Crystal & Symmetry & System & Theory & Remark & Shortest Bi–Ge separation, defect charge +2 [Å] & Bi dopant offset from the lattice site at q = +2 [Å] \\
\hline
Ge$_4$S$_3$Se & P$\bar{1}$, No. 2 & Bi$_{\mathrm{S}}$, alloy with ordered site occupancy, 2i crystallographic site with 3 adjacent germanium atoms, 2.43 Å away on average & DD-RSH-CAM & this charge state isn't settled & 2.80 & 0.10 \\